Simulation summary

non-crystalline InGaZnO₄, In atom (bonded to 6 O; 3.79 Å from the defect) at interstitial H (charge +1; as a hydroxyl; nearest metals In at 2.4 Å, In at 2.6 Å, Ga at 2.9 Å, In at 3.0 Å and Ga at 3.1 Å) by r²SCAN (remark: not checked against measurements; a learned potential made the glass; without the cell's charged background, about 0.2 eV higher per unit of positive charge; with the core hole its sign may differ) => ΔEB(In 1s, initial state) with respect to the pristine-film In average 0.07 eV, initial-state ΔBE(In 1s) vs. the same atom without the defect 0.09 eV